Calculated properties

Sr3Ca3SnS8 in R-3m, rhombohedral, -3% uniaxial strain parallel to [11-20]
functional: r²SCAN
avg. transverse strain εT: 0.765 %

Pb2CdSnSe4 in R3m, +1.6% uniaxial strain along [0001]
functional: HSE06
avg. transverse strain εT: -0.419 %